compound, space group, method, result
cubic scandium gold germanide ScAuGe, "F-43m, cubic", DFT (r2SCAN), average net Bader charge per Sc atom 1.67 e; average net Bader charge per Au atom -1.41 e; average net Bader charge per Ge atom -0.25 e
monoclinic strontium europium iodide SrEuI4, "P2/m, monoclinic", r2SCAN+rVV10, average net Bader charge per Sr atom 1.54 e; average net Bader charge per Eu atom 1.47 e; average net Bader charge per I atom -0.75 e
CsMgScS3, Cmcm, r2SCAN+rVV10, average net Bader charge per Cs atom 0.82 e; average net Bader charge per Mg atom 1.66 e; average net Bader charge per Sc atom 1.89 e; average net Bader charge per S atom -1.46 e
monoclinic intermetallic YCuZn11, "C2/m, monoclinic", DFT (r2SCAN), average net Bader charge per Y atom 1.62 e; average net Bader charge per Cu atom -0.34 e; average net Bader charge per Zn atom -0.12 e